Computed values

formula  symmetry  system  functional  remark  result  expt.
ZnInGaSe3Te  P1, No. 1  +2.4% uniaxial strain along [100]  PBEsol+D3(BJ)  -  direction-averaged hole mass m_h (harmonic mean) 0.289 m_e  -
AuGaSTe  R3m, No. 160  on the lattice of InGaSTe  DFT-LDA  -  mean density of states in a window of roughly ±0.2 eV centred on E_F 0.474 states/eV per atom; ⟨v_F⟩ 4.559 10⁵ m/s  -
NaScSn2O6  R3  -  SevenNet-l3i5+D3(BJ) (machine-learned potential)  without LO-TO splitting  highest phonon wavenumber at q = 0 (without LO–TO splitting) 691 1/cm  -
ScGaBr6  Fm-3m, No. 225  -  r²SCAN  -  enthalpy of formation -1.3 eV/atom  -
CrAu3  Pm-3m, No. 221  -1% biaxial strain in the (001) plane  r²SCAN  -  mean in-plane stress (negative in compression) -1.110 GPa  -
MnGaGe  P4/nmm, No. 129  -  optB88-vdW  -  mean density of states in a window of roughly ±0.2 eV centred on E_F 0.629 states/eV per atom; spin polarization P close to the Fermi level -58.12 %; highest spin moment of any atom 1.736 μB  ordered moment 1.66 μB (Cu2Sb type, for Mn, M(I) site)
AuPd2SnBi  P3m1, No. 156  -  r²SCAN  -  mean density of states in a window of roughly ±0.2 eV centred on E_F 0.451 states/eV per atom  -
RuAgCu2  P2/m, No. 10  -  HSE  -  mean density of states in a window of roughly ±0.2 eV centred on E_F 0.203 states/eV per atom; ⟨v_F⟩ 9.384 10⁵ m/s  -
C18H8N4O2  C2/m, No. 12  at 1.5 GPa  HSE06+D3  -  theoretical direct band gap 2.739 eV  -
ZnGeSe  P3m1  -  mBEEF  -  mean density of states in a window of roughly ±0.2 eV centred on E_F 0.309 states/eV per atom; ⟨v_F⟩ 8.218 10⁵ m/s  -
BaPbZn2O2S2  P3m1  -  r2SCAN+rVV10  -  enthalpy of formation -1.6 eV/atom  -
NbAgCu4  F-43m, No. 216  -  HISS  -  theoretical band gap 0.0 eV  -
Mo5W4Al  P4/mmm, No. 123  on the lattice of Ta5W4Al  r²SCAN  -  average nearest-neighbor distance 2.767 Å; Mo-site bond distance averaged over the first neighbor shell 2.957 Å  -
ZrTi2Pt3Si3  P3m1, No. 156  +2% biaxial strain in the (0001) plane  HSE  -  cell volume per atom 18 Å^3/atom  -
MnPt3Ni4  P4/mmm  -1% biaxial strain in the (001) plane  GGA-PBEsol  not the ground state  energy difference ΔE with respect to the unstrained lattice 1.866 meV per atom; mean in-plane stress (negative in compression) -2.446 GPa  -
CsAlSe2  C2/c  -  HSE  -  lattice parameter along the a axis 7.922 Å; b-axis lattice constant 12.83 Å; unit-cell edge length c 6.058 Å; theoretical density 3.710 g cm⁻³; average nearest-neighbor distance 2.753 Å; lattice angle β of the conventional cell 112.4 deg  -